Calculated properties

| compound | space group | system | functional | remark | result |
|---|---|---|---|---|---|
| SnO2 in the amorphous state | - | one He atom, most favorable site in one cell, center to nearest glass atom 1.52 Å before insertion, shortest contact after insertion 2.33 Å for He–O | PBE0-D3(BJ) on r²SCAN+rVV10 geometries | not checked against measurements; a learned potential made the glass; bonds of the glass change | gas insertion energy E_ins (w.r.t. the free gas, negative for binding) 0.25 eV |
| OsAl | Pm-3m | K on Al's site, rich limits set by the pure elements or spontaneous vacancies, ignoring other compounds | RPBE on r²SCAN geometries | not checked against measurements | dissolution energy of K from bulk K (Os-rich) 7.85 eV; dissolution energy of K from bulk K (Al-rich) 8.57 eV |
| ZrSi2 | Cmcm, orthorhombic | substitutional bismuth impurity at the zirconium site, Δμ_i ≤ 0 and vacancy E_f ≥ 0 as the only bounds on the rich limits, no limits from other compounds | PBEsol on r²SCAN geometries | not checked against measurements | dissolution energy of Bi from bulk Bi (Zr-rich) 5.72 eV; dissolution energy of Bi from bulk Bi (Si-rich) 3.44 eV |
| an extra Bi atom in hydrogenated amorphous silicon nitride (SiN:H) with 20% H | - | charge +3, Fermi level at mid-gap, mean over cells' lowest sites | r²SCAN+rVV10 on r²SCAN geometries | not checked against measurements; the glass is a bond-switching model; the guest binds to a flaw of the glass in some cells | heat of solution relative to bulk Bi 5.17 eV; solution energy relative to an isolated Bi atom 2.63 eV |
| one Sb interstitial in phosphorus-doped silica glass with one P per eight Si | - | net charge +3, Fermi energy at midgap, cell average over ground-state sites | r²SCAN+rVV10 on r²SCAN geometries | not checked against measurements; the glass is a bond-switching model | heat of solution relative to bulk Sb 5.82 eV; solution energy relative to an isolated Sb atom 3.03 eV |
| ScAl | Pm-3m, cubic | substitutional silver impurity at the scandium site, Δμ_i ≤ 0 and vacancy E_f ≥ 0 as the only bounds on the rich limits, no limits from other compounds | r2SCAN | not checked against measurements | dissolution energy of Ag from bulk Ag (Sc-rich) 0.99 eV; dissolution energy of Ag from bulk Ag (Al-rich) 0.01 eV |
| TiSi | Pnma, orthorhombic | substitutional iridium impurity at the titanium site | PBEsol on r²SCAN geometries | not checked against measurements | heat of solution of iridium (references: bulk Ir and bulk Ti) 1.79 eV |
| Ru_i in amorphous MgAl2O4 | - | net charge +2, Fermi energy at midgap, cell average over ground-state sites | HSE06 on r²SCAN geometries | not checked against measurements; a learned potential made the glass | solution energy relative to an isolated Ru atom -2.21 eV |
| MoSi2 | I4/mmm | Bi on Mo's site | optB86b-vdW on r²SCAN geometries | not checked against measurements; may not be converged with the cell's size | heat of solution of bismuth (references: bulk Bi and bulk Mo) 7.57 eV |
| NbN | P-6m2 | Os on Nb's site, rich limits set by the pure elements or spontaneous vacancies, ignoring other compounds | PBEsol on r²SCAN geometries | not checked against measurements | dissolution energy of Os from bulk Os (Nb-rich) 4.52 eV; dissolution energy of Os from bulk Os (N-rich) 1.86 eV |
| an extra Mo atom in hydrogenated amorphous silicon carbonitride (SiCN:H) with 21% H | - | charge +3, Fermi level at mid-gap, mean over cells' lowest sites | PBEsol on r²SCAN geometries | not checked against measurements; the glass is a bond-switching model; the guest binds to a flaw of the glass in some cells; the glass settled further in some cells | heat of solution relative to bulk Mo 4.84 eV; solution energy relative to an isolated Mo atom -2.28 eV |
| AuAl2 | Fm-3m, cubic | substitutional zinc impurity at the aluminum site, Δμ_i ≤ 0 and vacancy E_f ≥ 0 as the only bounds on the rich limits, no limits from other compounds | PBEsol on r²SCAN geometries | not checked against measurements | dissolution energy of Zn from bulk Zn (Au-rich) -0.21 eV; dissolution energy of Zn from bulk Zn (Al-rich) 0.47 eV |
| ZrN | Fm-3m, cubic | sulfur trapped by the zirconium vacancy, S uptake from H2S with H2 evolution, at a site bordered by 1 N, counting the cost of creating the vacancy by moving one Zr to its elemental phase | RPBE on rescaled r²SCAN geometries | not checked against measurements | dissolution energy neglecting zero-point vibrations 6.01 eV; solution energy E_sol with r²SCAN ZPE 5.94 eV |
| Ru_i in amorphous Sc2O3 | - | net charge +1, Fermi energy at midgap, cell average over ground-state sites | PBEsol on r²SCAN geometries | not checked against measurements; a learned potential made the glass | heat of solution relative to bulk Ru 2.74 eV; solution energy relative to an isolated Ru atom -5.03 eV |
| Pd2Si | P-62m, hexagonal | nickel in an interstitial position | optB86b-vdW on r²SCAN geometries | not checked against measurements; it pushes an atom of Pd off its site | heat of solution of Ni from bulk nickel 0.50 eV |
| Co | P63/mmc | interstitial P, ferromagnetic, most stable site, P next to 8 Co, P taken from P2 gas | r²SCAN on rescaled RPBE geometries | not checked against measurements; this functional tends to overestimate metals' moments | dissolution energy neglecting zero-point vibrations 1.28 eV; energy of solution E_sol corrected for zero-point vibrations using RPBE frequencies 1.33 eV |